crystal & symmetry & system & method & remark & distance from the Au atom to its nearest neighbour, O (charge +5) [Å] & displacement of the Au atom from the lattice site (charge +5) [Å] \\
\hline
alpha-quartz germania & P3121 & Au-for-Ge substitution (AuGe) & DD-RSH-CAM & this charge state isn't settled & 1.88 & 2.00 \\